CaLaAuNi in Amm2
functional: r²SCAN+rVV10
electronic DOS in a window of about ±0.2 eV centered on the Fermi energy: 0.691 states/eV per atom
mean Fermi velocity ⟨vF⟩: 3.917 10⁵ m/s

MgIr2ZnGa2 in P-3m1
functional: r²SCAN+SOC
electronic DOS in a window of about ±0.2 eV centered on the Fermi energy: 0.352 states/eV per atom

ZrTa2Mo in P4/mmm
functional: r2SCAN
electronic DOS in a window of about ±0.2 eV centered on the Fermi energy: 1.177 states/eV per atom
mean Fermi velocity ⟨vF⟩: 3.930 10⁵ m/s
orientationally averaged unscreened plasma frequency: 5.800 eV
in-plane Drude plasma frequency: 6.172 eV
c-axis unscreened plasma energy: 4.971 eV
direction-averaged ρλ: 7.249 10⁻¹⁶ Ω m²

BaLaAu2Sn2 in P-3m1, +1.5% uniaxial strain along [0001], other dimensions held
functional: PBEsol
electronic DOS in a window of about ±0.2 eV centered on the Fermi energy: 0.467 states/eV per atom
strain energy: 0.962 meV per atom
σ_uniaxial (tensile > 0): 0.829 GPa